First-principles data

At the LAK level, MoVSi₂ (No. 65) shows a N(E_F) of 0.685 states/eV per atom and a mean magnitude of the group velocity on the Fermi surface of 5.315 10⁵ m/s.
According to r2SCAN, Cd₂BiBr (No. 187) has a N(E_F) of 0.465 states/eV per atom and a mean magnitude of the group velocity on the Fermi surface of 5.548 10⁵ m/s.
At the PBE level, La₂NiZnS₆ (No. 148) ((0001)-plane biaxial strain: +1%) shows a N(E_F) of 0.466 states/eV per atom, a strain energy per atom of 1.455 meV/atom and a mean in-plane normal stress in the tension-positive convention of 1.186 GPa.
According to WC, HfN (No. 216) has a N(E_F) of 0.321 states/eV per atom.
At the LDA level, ordered Cd₀.₅Zn₀.₅O (No. 123) shows a N(E_F) of 0.098 states/eV per atom.
At the r2SCAN level, Sn2CGe (P-4m2) (at 6 GPa) shows a N(E_F) of 0.083 states/eV per atom.
According to PBE+D3(BJ), In2PSb (R3m) has a N(E_F) of 0.032 states/eV per atom.
At the PBE level, Fe2CoNi (P4/mmm) shows a N(E_F) of 1.048 states/eV per atom, a mean magnitude of the group velocity on the Fermi surface of 3.183 10⁵ m/s and a largest atomic spin magnetic moment of 2.683 μB.
At the PBE level, infinite-layer CaCuO₂ shows a N(E_F) of 0.176 states/eV per atom and a mean magnitude of the group velocity on the Fermi surface of 6.711 10⁵ m/s.
According to BLYP, Cu5AgSn2 (Pmm2) has a N(E_F) of 0.278 states/eV per atom.
At the PBE+D3(BJ) level, rocksalt InN (No. 225) shows a N(E_F) of 0.007 states/eV per atom.
According to PBE, MnPtPd₂Co₄ (No. 47) has a N(E_F) of 1.212 states/eV per atom, a degree of spin polarisation around E_F of -66.59 % and a largest atomic spin magnetic moment of 3.353 μB.
According to LDA (VWN), Mn3CoNi2P3 (Amm2) has a N(E_F) of 0.514 states/eV per atom, a degree of spin polarisation around E_F of -66.30 % and a largest atomic spin magnetic moment of 2.514 μB.
At the PBEsol level, V₄Al₂CO (No. 164) shows a N(E_F) of 0.607 states/eV per atom.
At the PBE level, Nb₂SeC (No. 44) (at the lattice parameters of Nb₂SC) shows a N(E_F) of 0.196 states/eV per atom and a mean magnitude of the group velocity on the Fermi surface of 4.067 10⁵ m/s.
According to revPBE, CuZnO₂ (No. 156) has a N(E_F) of 0.712 states/eV per atom, a mean magnitude of the group velocity on the Fermi surface of 2.082 10⁵ m/s, a modulus of rigidity (Hill average) of 25.44 GPa, a Young's modulus (Voigt–Reuss–Hill average) of 71.42 GPa, a single-crystal elastic constant C11 of 164.2 GPa and a single-crystal elastic constant C12 of 111.0 GPa.
According to PBE, PbSiGe₂ (No. 156) has a N(E_F) of 0.162 states/eV per atom and a mean magnitude of the group velocity on the Fermi surface of 3.659 10⁵ m/s.
According to WC, TaSiC₂ (No. 186) (at a pressure of 12 GPa) has a N(E_F) of 0.360 states/eV per atom.
At the r2SCAN level, rocksalt TiC (No. 225) shows a N(E_F) of 0.132 states/eV per atom.
According to PBE, SrZrSi2 (Amm2) (-0.5% biaxial strain in the (001) plane) has a N(E_F) of 0.507 states/eV per atom and a mean magnitude of the group velocity on the Fermi surface of 4.040 10⁵ m/s.
At the r2SCAN+rVV10 level, TaC (P63/mmc) (at 10 GPa) shows a N(E_F) of 0.292 states/eV per atom and a mean magnitude of the group velocity on the Fermi surface of 6.722 10⁵ m/s.
According to BLYP, VN (P63/mmc) (at 9 GPa) has a N(E_F) of 0.617 states/eV per atom and a relative enthalpy (rocksalt structure taken as zero) of -70.32 meV/atom.
According to r2SCAN, ordered AlP₀.₅As₀.₅ (No. 166) has a N(E_F) of 0.288 states/eV per atom.
At the optB88-vdW level, TaTiCN (No. 156) (at the lattice parameters of TaMoCN) shows a N(E_F) of 0.676 states/eV per atom.
According to LDA, bcc Fe (No. 229) ([110] axis strained uniaxially by +1.5%) has a N(E_F) of 1.014 states/eV per atom, a mean magnitude of the group velocity on the Fermi surface of 4.220 10⁵ m/s, a degree of spin polarisation around E_F of 33.73 %, a largest atomic spin magnetic moment of 1.932 μB and a tension-positive uniaxial stress of 4.576 GPa. When unstrained Fe (Im-3m) is measured, the ordered moment is 2.18 μB (for Fe, net of 3d and 4s parts, neutron diffraction).
According to PBEsol, ordered HgTe₀.₅S₀.₅ (No. 166) (at the lattice parameters of In₂TeS) has a N(E_F) of 0.630 states/eV per atom and a mean magnitude of the group velocity on the Fermi surface of 6.764 10⁵ m/s.
According to PBEsol, NbWAl (P-6m2) has a N(E_F) of 0.663 states/eV per atom and a mean magnitude of the group velocity on the Fermi surface of 4.591 10⁵ m/s.
According to PBE, Ti₂CN (No. 123) ((001)-plane biaxial strain: +1%) has a N(E_F) of 0.336 states/eV per atom, a mean magnitude of the group velocity on the Fermi surface of 5.786 10⁵ m/s, a strain energy per atom of 3.911 meV/atom and a mean in-plane normal stress in the tension-positive convention of 5.909 GPa.
According to PBE, Ni2PdSn (Fm-3m) (on the lattice of Ni2AuSn) has a N(E_F) of 0.663 states/eV per atom, a mean magnitude of the group velocity on the Fermi surface of 5.275 10⁵ m/s, a single-crystal elastic constant C11 of 115.4 GPa, a single-crystal elastic constant C12 of 125.9 GPa and a single-crystal elastic constant C44 of 67.06 GPa.
At the LDA level, IrMoO4 (Cmmm) (remark: not the ground state) shows a N(E_F) of 0.514 states/eV per atom and a largest atomic spin magnetic moment of 0.001 μB.
According to PBE, SiTi (No. 225) has a N(E_F) of 0.281 states/eV per atom and a mean magnitude of the group velocity on the Fermi surface of 3.254 10⁵ m/s.
According to PBEsol, bcc Ta has a N(E_F) of 1.272 states/eV per atom and a mean magnitude of the group velocity on the Fermi surface of 6.363 10⁵ m/s.